Simulation summary

DD-r2SCAN run on β-silicon nitride, nitrogen vacancy defect next to substitutional hafnium on the silicon site, global-minimum configuration found for each charge state (remark: the supercell may bias an open shell's anisotropy; not checked against measurements) finished: algebraically smallest eigenvalue of Pij, the elastic dipole tensor, in the 0 charge state (positive if the crystal expands) = 9.6 eV, middle principal value of the elastic dipole tensor Pij at q = 0 (positive = expands the crystal) = 11.3 eV, maximum eigenvalue of the elastic dipole tensor Pij for q = 0 (positive = expansive) = 12.2 eV